Calculated properties

At the r²SCAN+rVV10 level, the (112̄0)-oriented 180° domain wall in Al₀.₇₅₀Lu₀.₂₅₀N with the wurtzite structure (a-plane (armchair) inversion domain boundary, one random occupation of 240 lattice sites) shows an average bond length of Al in the domain interior of 1.918 angstrom, an average bond length of Lu in the domain interior of 2.151 angstrom, an average aluminum bond length at the domain wall of 1.913 angstrom and an average lutetium bond length at the domain wall of 2.156 angstrom.